FrCuO [Cmcm, #63], (100)-oriented surface, slab thickness = 12.2 Å
functional: MS0
electron affinity: 1.28 eV

HfZrVS6 [R3, #146], atomically thin sheet, 2-layer-thick film
functional: LDA
N(E) within ~0.2 eV of E_F: 0.539 states/eV per atom
spin polarization around the Fermi energy: 98.12 %
highest spin moment of any atom: 0.957 μ_B

Hf2CN [P4/nmm, #129], (110)-oriented surface, slab thickness = 4.6 Å
functional: AM05
remark: doubtful
vacuum work function: 2.30 eV

ScCuSSe [C2/m, #12]
functional: vdW-DF3-opt1
directional harmonic mean hole mass ⟨1/m_h*⟩⁻¹: 0.345 m₀

Ca3Pd2Ag [P4/mmm]
functional: PET-OMat-S (machine-learned potential)
C44: 22.28 GPa
Hill-averaged Poisson ratio: 0.314
speed of sound (longitudinal, polycrystalline): 3.722 km s⁻¹
polycrystalline transverse sound velocity: 1.939 km s⁻¹
Debye temperature from elastic constants: 225.8 K

TiPd7Cu4 [P-3m1], (10-10) surface, 3.7 Å film
functional: HSE06
remark: doubtful: it includes the strain energy of another functional's geometry
surface energy: 1.60 J/m²

TaV2Ge6 [C222], Zr substituting for V, 1 in 8
functional: r²SCAN
ΔE_sub: -1.00 eV

Pd2NiGe4 [R-3m, #166], (11-20)-oriented surface, slab thickness = 9.6 Å
functional: HISS
remark: doubtful: it includes the strain energy of another functional's geometry
surface energy: 1.01 J/m²

Sr6TiO8 [Fm-3m, #225], substitutional scandium impurity at the strontium site (Sc(Sr)), substituted fraction x = 1/12
functional: r²SCAN
highest spin moment of any atom: 0.677 μ_B

Sc5Si2Te2 [Cmce], (001) surface, 10.8 Å film
functional: r²SCAN
surface energy: 1.15 J/m²

TiIrCo4 [F-43m, #216], substitutional iron impurity at the cobalt site (Fe(Co)), substituted fraction x = 1/16
functional: rMS-RPBEl
remark: doubtful
N(E) within ~0.4 eV of E_F: 0.996 states/eV per atom
spin polarization around the Fermi energy: -51.29 %
net magnetic moment of the simulation cell (spin only): 25.98 μ_B
highest spin moment of any atom: 2.607 μ_B

Zr8C3N4O [R-3m], Ge substituting for C, 1 in 6
functional: r²SCAN
ΔE_sub: 3.89 eV

W2Ru2CoPdSi6 [Fmm2]
functional: RPA@r²SCAN
ΔE_mix vs. Pmm2 WRuCoSi3 and Pmm2 WRuPdSi3: -8.351 meV per atom

Cs2LiSb [Cmcm, #63]
functional: PBEsol
remark: without LO-TO splitting
top zone-centre optical mode: 431 cm-1

Ca2MgPAs [Cmc2_1, #36], (110)-oriented surface, slab thickness = 12.2 Å
functional: HISS
ionization potential (IP): 3.57 eV

Ca2CuO3 [Immm], Te substituting for Ca, 1 in 10
functional: r²SCAN
N(E) within ~0.4 eV of E_F: 0.219 states/eV per atom